Simulation summary

According to DFT-PBEsol, a neutral In vacancy in V3InC2 in P63/mmc (48-atom cell, from the pure elements) has a defect formation energy of 1.4 eV.
According to DFT-PBEsol, Ge7S2Se2Te3 in Cm has a calculated widest gap near the Fermi level of 0.355 eV and a calculated gap between filled and empty levels of 0.355 eV.
According to DFT-HSE06, the (11-20) surface of La2AuZnSi2 in P-6m2 (8.5 Å film) (remark: doubtful: it includes the strain energy of another functional's geometry) has a surface energy of 1.3 J/m2.
According to DFT-PBEsol, TiPdNiAu(100) surface in I4̄m2 (film 11.5 angstroms in thickness) has a surface energy of 2.2 J/m2.
According to DFT-HSE06, the (10-10) surface of Fr3OI in P63/mmc (14.1 Å film) has a calculated band gap of 2.4 eV.
According to DFT-r2SCAN, Cl substituting for Te (next to 2 Mn and 1 Ti) in a sheet of Ti2MnTe6 (1 in 18) has a lattice constant a of 3.811 Å, a lattice constant b of 19.64 Å, a height between the outermost atoms of 3.463 Å, a mean distance from the doped site to its 3 nearest neighbours of 2.614 Å and a change in area per atom of -0.593 %.
At the DFT-HSE06 level, Bi replacing Ge (Bi(Ge)) in Cu₂ZnGeS₂Te₂ in Fmm2 (site fraction 1/4) shows a density of states within about 0.4 eV of the Fermi level of 0.189 states/eV per atom.
At the DFT-HSE06 level, FeNiAs in P6̄2m (remark: not the ground state) shows a density of states within about 0.4 eV of the Fermi level of 0.249 states/eV per atom, a spin polarisation near the Fermi level of 25.47 % and a largest spin moment on one atom of 3.074 μB.